Calculated properties

compound  symmetry  system  method  result
Na2PbI4  Cmmm  -1.2% biaxial strain in the (001) plane  r2SCAN  d<sub>max</sub> from Na to its first coordination shell 3.234 angstrom; strain along the (001) plane normal 0.719 %
orthorhombic W<sub>5</sub>Ru<sub>3</sub>  Cmmm  -  SCAN+rVV10  DOS within ~0.2 eV of E<sub>F</sub> 0.514 states/eV per atom
trigonal Ni<sub>2</sub>Ga<sub>2</sub>Al  P-3m1  -0.5% biaxial strain in the (0001) plane  PBEsol  mean atomic volume 13.3 Å³/atom
CsScSeTe  R3m  -  PET-MAD-S 1.6 (machine-learned potential)  K<sub>0</sub> 35 GPa
tetragonal Ti<sub>2</sub>RuZn  P4/mmm  -  PBEsol  product of resistivity and electron mean free path, averaged over directions 20.54 10⁻¹⁶ Ω m²; basal-plane ρλ 22.12 10⁻¹⁶ Ω m²; bulk resistivity × MFP, c direction 17.99 10⁻¹⁶ Ω m²; ν<sub>VRH</sub> 0.293; speed of sound (longitudinal, polycrystalline) 6.080 km/s; shear sound speed (polycrystalline) 3.290 km/s
hexagonal MoRu<sub>2</sub>Ni  P-6m2  -  PBEsol  Debye characteristic temperature from elastic data 462.1 K
trigonal Ti<sub>2</sub>CN<sub>4</sub>  P-3m1  -  GLLB-SC  computed bandgap energy 2.00 eV
Ca3SSe2  P-3m1  -  MS2  mean atomic volume 25.1 Å³/atom